Computed values

Calculations on Ba2Rh intermetallic (P6_3mc, No. 186) with HSE06 yield a bulk modulus of 11 GPa. With LDA, we obtain for Mg2NBr (R-3m, No. 166) a bulk modulus of 88 GPa. Calculations on TiHf4AlC2 (titanium hafnium aluminum carbide) (P-6m2, No. 187) with HSE06 yield a bulk modulus of 145 GPa. Calculations on fluorite-type PtSn2 (Fm-3m, No. 225) with LDA yield a bulk modulus of 114 GPa. With r2SCAN, we obtain for CoCu7 intermetallic (Fm-3m, No. 225) (remark: not the ground state; doubtful) a bulk modulus of 160 GPa. Calculations on TiRu2Pt2Al3 intermetallic (P4mm, No. 99) with MACE-MPA-0 (machine-learned potential) yield a bulk modulus of 202 GPa. Calculations on BaCu2P2 (barium copper phosphide) (I4/mmm, No. 139) with PBEsol yield a bulk modulus of 75 GPa. Calculations on CoIn2 (I4/mcm) with PBEsol yield a bulk modulus of 54 GPa. Calculations on CaMgAgLa intermetallic (F-43m, No. 216) with HSE06 yield a bulk modulus of 36 GPa. With PBEsol, we obtain for CaScB4 (calcium scandium boride) (P6/mmm, No. 191) a bulk modulus of 159 GPa. With PBEsol, we obtain for KLiHgTe2 (potassium lithium mercury telluride) (I-4m2, No. 119) a bulk modulus of 22 GPa. Calculations on HfOsIrAl intermetallic (F-43m, No. 216) with PBEsol yield a bulk modulus of 248 GPa. Calculations on ordered Hf0.5Ti0.5GeC2 (P3m1, No. 156) with PET-MAD-S 1.6+D3(BJ) (machine-learned potential) yield a bulk modulus of 148 GPa. With PET-OMAD-S (machine-learned potential), we obtain for ZrTaN2 (P-3m1) a bulk modulus of 267 GPa. With vdW-DF3-opt2, we obtain for ordered AgI0.25Cl0.75 (Pm-3m, No. 221) a bulk modulus of 49 GPa. Calculations on Ta2V4AsP5 (Cm) with SevenNet-0 (machine-learned potential) yield a bulk modulus of 156 GPa. With PBEsol, we obtain for NaBaAgSnTe3S (P1, No. 1) a bulk modulus of 25 GPa. Calculations on TiWNbC3 (titanium tungsten niobium carbide) (P3m1, No. 156) with HSE06 yield a bulk modulus of 336 GPa. With PET-OMat-S (machine-learned potential), we obtain for La2ZrNbGe2 (lanthanum zirconium niobium germanide) (Immm, No. 71) a bulk modulus of 58 GPa. Calculations on ScBi2O4Br (P4/mmm, No. 123) with PBEsol yield a bulk modulus of 80 GPa. Calculations on Nb2VAu9 (P-3m1) with PET-OMat-S (machine-learned potential) yield a bulk modulus of 145 GPa. Calculations on Ge3C (P-3m1, No. 164) with LDA yield a bulk modulus of 103 GPa. With rVV10, we obtain for Hf3S5Se (Cm, No. 8) a bulk modulus of 38 GPa. With rVV10, we obtain for Nb2ZnCl6 (niobium zinc chloride) (C2/m, No. 12) a bulk modulus of 36 GPa.